Simulation summary

ZrO2:Al (Pca2₁, 12.5% cation-site substitution, 3.12% of O sites vacant for charge balance) ((111) film at 0% biaxial strain, one quasi-random Zr28Al4O62 cell) was studied in r2SCAN+rVV10 (remark: not checked against measurements; the polar phase is strongly distorted), where its calculated band gap Eg (counting any defect levels) equals 4.22 eV.
Within HSE06 on r2SCAN+rVV10 geometries, Be/Hf co-substituted GaN in the layered hexagonal phase, kept flat, with cation-site fractions of 4.17% and 4.17%, respectively (stress-free, one quasi-random Ga44Be2Hf2N48 cell) (remark: this method missed its lab check) is found to have a calculated band gap Eg (counting any defect levels) of 2.71 eV.
Hf0.5Zr0.5O2:Er (Pca2₁, 6.25% cation-site substitution, 1.56% of O sites vacant for charge balance) (clamped to the polar phase's (111) plane at 0% biaxial strain, in its own lowest orientation, one quasi-random Hf15Zr15Er2O63 cell) was studied in PBEsol (remark: not checked against measurements; 4f levels left out), where its calculated band gap Eg (counting any defect levels) equals 3.39 eV.
(La, Cl)-codoped ZrO2 in the antipolar Pbca structure (3.12% cation and 1.56% anion substitution, respectively) (stress-free, one quasi-random Zr31LaO63Cl cell) was studied in PBEsol (remark: not checked against measurements), where its calculated band gap Eg (counting any defect levels) equals 3.65 eV.
Within HSE06 on r2SCAN+rVV10 geometries, tetragonal (P42/nmc) ZrO2 with Sr on 6.25% of the cation sites and Mo on 6.25% of the cation sites (stress-free, one quasi-random Zr28Sr2Mo2O64 cell) (remark: not checked against measurements) is found to have a calculated band gap Eg (counting any defect levels) of 3.58 eV.
Within LDA, layered hexagonal (held flat) AlN with Zn on 8.33% of the cation sites and Ti on 8.33% of the cation sites (clamped to the wurtzite phase's (0001) plane at -1% biaxial strain, one quasi-random Al40Zn4Ti4N48 cell) (remark: the same calculation in HSE06 missed its lab check) is found to have a calculated band gap Eg (counting any defect levels) of 1.14 eV.
Within HSE06 on r2SCAN+rVV10 geometries, HfO2 (polar orthorhombic, No. 29) doped with Ca and Nb on 3.12% and 6.25% of the cation sites respectively (stress-free, one quasi-random Hf29Nb2CaO64 cell, lowest unconstrained path found for polarization reversal in 32 formula units) is found to have a calculated band gap Eg (at the transition state) of 4.72 eV.
Within HSE06 on r2SCAN+rVV10 geometries, polar orthorhombic (Pca21) ZrO2 with Ti on 12.5% of the cation sites ((001) film at -2% biaxial strain, one quasi-random Zr28Ti4O64 cell, lowest unconstrained path found for polarization reversal in 32 formula units) is found to have a calculated band gap Eg (at the transition state) of 4.65 eV.
a bilayer of MoSiGeN4 (N-Si-N-Mo-N-Ge-N from the bottom) on WSi2N4 in AbBcBbA BaAcAaB stacking (sites lettered from the bottom, anions in capitals, strained to a common lattice) was studied in r2SCAN+rVV10 (remark: not checked against measurements), where its calculated band gap Eg equals 1.44 eV.
antipolar orthorhombic (Pbca) ZrO2 doped with 6.25 cat.% La, charge-compensated by oxygen vacancies on 1.56% of the O sites (clamped to the polar phase's (111) plane at +1% biaxial strain, in its own lowest orientation, one quasi-random Zr30La2O63 cell) was studied in r2SCAN (remark: not checked against measurements), where its calculated band gap Eg (counting any defect levels) equals 4.10 eV.
ZrO2 (polar orthorhombic, No. 29) doped with Ca and Ta on 6.25% and 12.5% of the cation sites respectively (stress-free, one quasi-random Zr26Ta4Ca2O64 cell, uniform polarization reversal with the polar and spacer layers swapping roles) was studied in HSE06 on r2SCAN+rVV10 geometries (remark: the band's highest image may be no saddle; another path to the same state is lower), where its calculated band gap Eg (at the transition state) equals 5.44 eV.
Within HSE06 on r2SCAN+rVV10 geometries, Hf0.5Zr0.5O2 in space group Pca2₁ (No. 29) (clamped to the polar phase's (101) plane at +3% biaxial strain, in its own lowest orientation, one quasi-random Hf16Zr16O64 cell) (remark: not checked against measurements) is found to have a calculated band gap Eg of 5.56 eV.
Within HSE06 on r2SCAN+rVV10 geometries, wurtzite GaN with Zn on 16.7% of the cation sites and Hf on 16.7% of the cation sites ((0001) film at -2% biaxial strain, one quasi-random Ga32Zn8Hf8N48 cell, uniform polarization reversal through the layered hexagonal structure) is found to have a calculated band gap Eg (at the transition state) of 2.49 eV.
Within optB86b-vdW, the AbbA CbbC-stacked GaSe-type Ga2SSe bilayer, upper layer S-Ga-Ga-Se and lower layer Se-Ga-Ga-S from the bottom (sites lettered from the bottom, anions in capitals) (remark: not checked against measurements) is found to have a calculated band gap Eg of 1.72 eV.
wurtzite Al0.75Sc0.25N with Mg on 2.08% of the cation sites and Si on 2.08% of the cation sites (stress-free, one quasi-random Al34Sc12SiMgN48 cell, lowest unconstrained path found for polarization reversal in 48 formula units) was studied in HSE06 on r2SCAN+rVV10 geometries, where its calculated band gap Eg (at the transition state) equals 4.23 eV.
B/Gd co-substituted AlN in the layered hexagonal phase, kept flat, with cation-site fractions of 4.17% and 4.17%, respectively (stress-free, one quasi-random Al44B2Gd2N48 cell) was studied in HSE06 on r2SCAN+rVV10 geometries (remark: this method missed its lab check; 4f levels left out), where its calculated band gap Eg (counting any defect levels) equals 3.98 eV.